{"compound": "reaction Rh(EtCp)(chd)* → Rh(EtCp)* + chd* on Rh(111)", "system": "chd: 1,3-cyclohexadiene", "method": "rev-vdW-DF2", "remark": "this method puts whole depositions too far uphill", "reaction energy for separately adsorbed reactants and products [eV]": -2.10}
{"compound": "dried amorphous SiO2 surface exposing strained Si sites (free OH density 1.4 nm⁻²)", "system": "reaction SiMe3(NMe2) → SiMe3* + NMe2* (opening one of the surface's Si-O bonds; SiMe3(NMe2) = (dimethylamino)trimethylsilane), 1.45 nm² cell", "method": "HSE06-D3(BJ)//r2SCAN+rVV10", "remark": "r2SCAN+rVV10 missed its lab check on barriers; a lower path may exist; an unconfirmed saddle; one patch of a glass that a learned potential made; the slab has a lower form", "activation barrier from the adsorbed state [eV]": 0.88, "transition-state energy relative to the separated reactants [eV]": -0.98}
{"compound": "hcp Co", "system": "zinc-vacancy complex, in the lowest form on its migration path", "method": "RPBE", "solute local moment [μB]": -0.1, "defect-induced magnetic moment change ΔM [μB]": -3.4}
{"compound": "the gas-phase dissociative ionization e⁻ + SnMe2Br → SnMe2 + Br⁺ + 2 e⁻", "method": "CCSD(T)//ωB97X-D3(BJ)", "remark": "not checked against measurements", "reaction threshold energy from thermochemistry at 0 K [eV]": 14.06}